First-principles data

Bi2SeS [R3m, rhombohedral] was studied in DFT-HSE06, where its density of states within about 0.2 eV of the Fermi energy equals 0.317 states/eV per atom and its mean magnitude of the group velocity on the Fermi surface equals 7.938 10⁵ m/s.

Within DFT-HSE06, B3 titanium(III) nitride is found to have a density of states within about 0.2 eV of the Fermi energy of 0.282 states/eV per atom and a mean magnitude of the group velocity on the Fermi surface of 7.385 10⁵ m/s.

Within DFT-r2SCAN, AgIn2BiS2 [I-4m2] is found to have a density of states within about 0.2 eV of the Fermi energy of 0.111 states/eV per atom.

L12 VIr3 was studied in DFT-r2SCAN, where its density of states within about 0.2 eV of the Fermi energy equals 0.469 states/eV per atom and its mean magnitude of the group velocity on the Fermi surface equals 5.293 10⁵ m/s.

Within r²SCAN+rVV10, ZrTiSe2Te2 [P3m1, trigonal] (+1% uniaxial strain along [11-20]) is found to have a density of states within about 0.2 eV of the Fermi energy of 0.271 states/eV per atom.

Rh7Pt [Fm-3m, cubic] was studied in LDA+SOC, where its density of states within about 0.2 eV of the Fermi energy equals 1.414 states/eV per atom.

Within DFT (LDA), ScAu5 [F-43m, cubic] is found to have a density of states within about 0.2 eV of the Fermi energy of 0.529 states/eV per atom.

Ag2CdPbS2Se2 [Fmm2, orthorhombic] (+2.4% shear strain between [100] and [010]) was studied in DFT-r2SCAN, where its density of states within about 0.2 eV of the Fermi energy equals 0.090 states/eV per atom, its elastic strain energy equals 0.297 meV atom⁻¹ and its shear stress equals 0.147 GPa.

Ta3Cr [Immm, orthorhombic] (on the lattice of V3Cr) was studied in HISS (remark: doubtful: it relaxed to a cell whose proportions differ from the given one's by over 8%), where its density of states within about 0.2 eV of the Fermi energy equals 0.417 states/eV per atom and its mean magnitude of the group velocity on the Fermi surface equals 6.857 10⁵ m/s.

Pt2CuAl2 [P3m1, trigonal] (on the lattice of Ni2CuAl2) was studied in DFT-PBEsol, where its density of states within about 0.2 eV of the Fermi energy equals 0.398 states/eV per atom, its direction-averaged ωp equals 6.724 eV, its ab-plane unscreened plasma frequency equals 7.509 eV, its Drude ħω_p (c-axis component) equals 4.783 eV, its directionally averaged resistivity–mean free path product equals 9.060 10⁻¹⁶ Ω m² and its ρλ perpendicular to the c-axis equals 7.544 10⁻¹⁶ Ω m².

Within GAM, W3Ta [Pmm2, orthorhombic] (remark: doubtful) is found to have a density of states within about 0.2 eV of the Fermi energy of 0.695 states/eV per atom.

SiGe [R3, rhombohedral] (at 2.5 GPa) was studied in DFT-r2SCAN, where its density of states within about 0.2 eV of the Fermi energy equals 0.082 states/eV per atom.

TiIr2Al [Fm-3m] (on the lattice of TiCo2Al) was studied in DFT-PBEsol, where its density of states within about 0.2 eV of the Fermi energy equals 1.069 states/eV per atom and its mean magnitude of the group velocity on the Fermi surface equals 2.496 10⁵ m/s.

Within DFT-r2SCAN, ZrW3Ge2 [I4mm] is found to have a density of states within about 0.2 eV of the Fermi energy of 0.362 states/eV per atom, a direction-averaged ωp of 2.284 eV, an ab-plane unscreened plasma frequency of 2.530 eV, a Drude ħω_p (c-axis component) of 1.690 eV, a directionally averaged resistivity–mean free path product of 42.20 10⁻¹⁶ Ω m² and a ρλ perpendicular to the c-axis of 35.57 10⁻¹⁶ Ω m².

Within GAM, LaCu3 [R-3m, rhombohedral] (on the lattice of SrCu3) is found to have a density of states within about 0.2 eV of the Fermi energy of 0.888 states/eV per atom and a mean magnitude of the group velocity on the Fermi surface of 3.247 10⁵ m/s.

NbTaW2Si2 [Fmm2, orthorhombic] (on the lattice of HfTaW2Si2) was studied in AM05, where its density of states within about 0.2 eV of the Fermi energy equals 0.781 states/eV per atom.

Cd3Ag [Cmmm] was studied in DFT-PBEsol, where its density of states within about 0.2 eV of the Fermi energy equals 0.291 states/eV per atom and its mean magnitude of the group velocity on the Fermi surface equals 11.00 10⁵ m/s.

Mo5Ru [P4/mmm] (on the lattice of Ta5Ru) was studied in HSE03, where its density of states within about 0.2 eV of the Fermi energy equals 0.837 states/eV per atom.

Within r²SCAN+D3(BJ)-ATM+SOC, MAX-phase niobium gallium carbide is found to have a density of states within about 0.2 eV of the Fermi energy of 0.418 states/eV per atom.

MgRh2In [P4/mmm, tetragonal] was studied in DFT-HSE06, where its density of states within about 0.2 eV of the Fermi energy equals 0.276 states/eV per atom, its mean magnitude of the group velocity on the Fermi surface equals 7.336 10⁵ m/s, its Voigt–Reuss–Hill shear modulus equals 81.97 GPa, its isotropic Young's modulus in the Voigt–Reuss–Hill (VRH) scheme equals 208.9 GPa, its elastic tensor component C11 equals 270.9 GPa and its elastic tensor component C12 equals 77.04 GPa.

Within DFT-HSE06, VW2Mo5 [I4/mmm, tetragonal] is found to have a density of states within about 0.2 eV of the Fermi energy of 0.433 states/eV per atom, a Voigt–Reuss–Hill shear modulus of 130.7 GPa, an isotropic Young's modulus in the Voigt–Reuss–Hill (VRH) scheme of 340.5 GPa, an elastic tensor component C11 of 457.2 GPa, an elastic tensor component C12 of 232.9 GPa and an elastic tensor component C13 of 172.2 GPa.

Within DFT-HSE06, NbAl3 (niobium trialuminide) [P4/mmm, tetragonal] is found to have a density of states within about 0.2 eV of the Fermi energy of 0.329 states/eV per atom and a mean magnitude of the group velocity on the Fermi surface of 7.218 10⁵ m/s.

LaMgAg2In2 [P-3m1] (on the lattice of SrMgAg2In2) was studied in DFT-HSE06, where its density of states within about 0.2 eV of the Fermi energy equals 0.531 states/eV per atom.

Ta2ZrWC3 [R3m, rhombohedral] was studied in optB88-vdW, where its density of states within about 0.2 eV of the Fermi energy equals 0.428 states/eV per atom.

Within vdW-DF2, SnReS3Se [P3m1, trigonal] is found to have a density of states within about 0.2 eV of the Fermi energy of 0.455 states/eV per atom.

Within DFT (LDA), PtAg3 [Pm-3m, cubic] (+2% uniaxial strain along [001]) is found to have a density of states within about 0.2 eV of the Fermi energy of 0.343 states/eV per atom, a mean magnitude of the group velocity on the Fermi surface of 8.380 10⁵ m/s, an elastic strain energy of 1.437 meV atom⁻¹ and a uniaxial stress (tension positive) of 1.642 GPa.

ZrSiC2 [Pmn21, orthorhombic] was studied in DFT-HSE06, where its density of states within about 0.2 eV of the Fermi energy equals 0.119 states/eV per atom.

Within DFT-PBEsol, Ti6N [P-31m, trigonal] (+1.5% biaxial strain in the (0001) plane, other dimensions held) is found to have a density of states within about 0.2 eV of the Fermi energy of 0.919 states/eV per atom, an elastic strain energy of 6.761 meV atom⁻¹ and an average in-plane stress (tensile positive) of 4.599 GPa.

Hf4InGaN2 [P-6m2, hexagonal] was studied in r²SCAN+D3(BJ), where its density of states within about 0.2 eV of the Fermi energy equals 0.280 states/eV per atom.

Within DFT-r2SCAN, NiCuAl [Cmcm, orthorhombic] (+2.4% biaxial strain in the (010) plane, other dimensions held) is found to have a density of states within about 0.2 eV of the Fermi energy of 0.295 states/eV per atom, an elastic strain energy of 15.53 meV atom⁻¹ and an average in-plane stress (tensile positive) of 8.331 GPa.

ZnAlBiS [R3m, rhombohedral] was studied in DFT-r2SCAN, where its density of states within about 0.2 eV of the Fermi energy equals 0.051 states/eV per atom.

hexagonal Fe3Sn (+2.4% biaxial strain in the (0001) plane) was studied in SCAN+rVV10, where its density of states within about 0.2 eV of the Fermi energy equals 0.628 states/eV per atom, its near-EF spin polarization equals -36.06 %, its highest spin magnetic moment among all atomic sites equals 2.709 μB, its elastic strain energy equals 14.42 meV atom⁻¹ and its average in-plane stress (tensile positive) equals 5.221 GPa. Experimentally, unstrained Fe3Sn (D0_19, P63/mmc) has an ordered moment of 2.27 μB (for Fe, 77 K).